## intermetallic Mg2Ag2In [R3m]
PBEsol results
bulk modulus B_0: 67 GPa